Simulation summary

| crystal | symmetry | case | theory | surface energy [J m-2] |
|---|---|---|---|---|
| ordered Mg₀.₅Zn₀.₅F₂ | No. 65 | (1 0 0) facet, 6.5-Å-thick slab | LDA | 0.66 |